DFT results

[PBEsol] Ge3Sn3Si2 (Cm): formation energy from the elements = 0.06 eV/atom
[PET-OMat-S (machine-learned potential)] Sc5HfN6 (C2/m), (010) surface plane, 9.5 Å thin film: surface energy σ = 2.40 J m-2
[PBEsol] Mg3Nb2O8 (C2/m), point defect Cl_O (next to 1 Nb), substitution level 1/16 (remark: doubtful: differences from other cells or methods may come from unequal k-meshes, smearings or other settings): largest on-site spin moment = 0.227 Bohr magnetons
[LDA] rhombohedral trinickel diselenide, (0001) surface plane, 9.5 Å thin film: WF = 5.27 eV
[MS0] RuRh8 (I4/mmm), (100) surface, 16.0 Å film: WF = 4.40 eV
[r2SCAN+rVV10] Mg3N2 (Ia-3), Ni substituting for Mg, 1 in 24: substitution energy E_sub = 2.64 eV
[HISS] MnSbTe (P3m1), nanosheet, 2 ML: calculated energy gap = 0.00 eV
[rev-vdW-DF2] PtNi3Al4 (I4/mmm), neutral Al-on-Pt antisite, 32-atom cell: DOS near E_F (about ±0.4 eV) = 0.368 states/eV per atom
[MACE-MPA-0 (machine-learned potential)] In2PSb (Amm2) (remark: doubtful; without LO-TO splitting): top zone-centre optical mode = 271 cm-1
[PBEsol] Sn5GeSi5C (Cm): mean atomic volume = 23.7 A^3/atom
[BEEF-vdW] Ir3Cu2 (R-3m), (10-11) surface, 9.2 Å film: DOS near E_F (about ±0.2 eV) = 1.176 states/eV per atom
[rev-vdW-DF2] Ni3GaTe2, point defect Sn_Ga in a sheet, Sn doping level: 25%: DOS near E_F (about ±0.4 eV) = 0.637 states/eV per atom